First-principles data

crystal & space group & system & functional & result \\
\hline
TiIrGe & Pnma & (010) surface, 5.9 Å film & HSE & D(E) averaged from about 0.2 eV below to about 0.2 eV above E$_F$ 0.467 states/eV per atom \\
monoclinic PbGeP$_2$O$_8$ & C2/c & neutral phosphorus-on-germanium antisite, 48 atoms/cell & r2SCAN+rVV10 & computed widest band gap in the vicinity of the Fermi level 3.319 eV; computed electronic gap between occupied and empty levels 0.680 eV \\
TiTaNb6 & Amm2 & - & GGA-PBEsol & D(E) averaged from about 0.4 eV below to about 0.4 eV above E$_F$ 1.418 states/eV per atom \\
triclinic Pb$_7$STe$_6$ & P$\bar{1}$ & neutral lead-site vacancy (site 1 of 4), 28-atom host supercell, chemical potentials taken from the elemental phases & r2SCAN+rVV10 & defect formation enthalpy ΔH$_f$ 2.33 eV \\
tetragonal TaV$_2$W$_3$ & P4/mmm & - & GGA-PBEsol & lowest optical phonon frequency at Γ (imaginary shown as negative) 69.74 cm-1 \\
orthorhombic Pd$_6$Au$_5$Zn & Immm & platinum replacing gold (site 2 of 3), doped with 10% platinum & GGA-PBEsol & cell parameter a 3.990 Å; b-axis lattice constant 7.720 Å; cell length c 11.95 Å; mean dopant–neighbour distance over the 12 closest atoms 2.792 Å; relative variation of the volume per atom -0.695 % \\
rhombohedral Ca$_4$AuAg$_2$ & R$\bar{3}$m & copper replacing silver, 1-in-8 replacement & GGA-PBEsol & substitution energy 0.59 eV \\
tetragonal IrRh$_4$Al$_5$(101) surface & P4/mmm & 11.7 Å thick & GGA-PBEsol & work function 4.04 eV \\